PBE0 run on Mg2AgGaS4 (space group I-42m) finished: computed smallest direct gap = 4.024 eV